r²SCAN on r²SCAN+rVV10 geometries gives Ce-for-Zn substitution at the (21-30) 180° domain wall of wurtzite-structure ZnO (array of kinks spaced 2.5 cells apart on an IDB*, wall moves as the kinks move, defect of charge +2, wall area 89 Å²/defect) (remark: not checked against measurements; one structure has almost no gap; uncorrected for its images' field, which can attract the wall) a migration barrier for the domain-wall step through the defect, easier direction of 0.066 eV, an energy barrier for the domain wall to step through the defect in the harder direction of 0.068 eV, an E_a for domain-wall motion past the defect (overall, easy direction) of 0.734 eV and an overall activation energy for the domain wall to cross the defect, harder direction of 0.746 eV.

PBEsol on r²SCAN+rVV10 geometries gives Y-for-Ga substitution at the (11-20) 180° domain wall of wurtzite-structure GaN (armchair polarity-inversion boundary, defect charge 0, one per 114 Å² of interface, migration without kinks or bulging) (remark: not checked against measurements) a migration barrier for the domain-wall step through the defect, easier direction of 1.910 eV, an energy barrier for the domain wall to step through the defect in the harder direction of 1.911 eV, an E_a for domain-wall motion past the defect (overall, easy direction) of 2.318 eV, an overall activation energy for the domain wall to cross the defect, harder direction of 2.318 eV and an E_b of the pristine domain wall (same wall area) of 2.176 eV.